| compound | symmetry | system | theory | E_form [eV per atom] |
|---|---|---|---|---|
| Ni9Cu3Ge10Si2 | Pm | - | r2SCAN+rVV10 | -0.19 |
| BaSnBi | P-6m2 | no spin | r²SCAN | -0.67 |
| Mn3AlAs3 | P21/m | - | r2SCAN+rVV10 | -0.38 |
| LiNi2Fe3O4(BO3)2 | Pbam | - | r2SCAN+U | -1.91 |